[SevenNet-0 (machine-learned potential)] CsRbH2 (space group P4/mmm): mixing energy relative to RbH and CsH in the Fm-3m structure = 4.136 meV atom⁻¹